First-principles data

Crystal; Space group; Functional; Result
Sr₂MgBi₂; Cmc2₁, #36; DFT (PBEsol); calculated lowest direct bandgap 0.502 eV
niobium indium carbide; R3m, #160; DFT (PBEsol); "ab-plane ρ × λ 11.71 10⁻¹⁶ Ω m²; ρλ along the c-axis 40.11 10⁻¹⁶ Ω m²"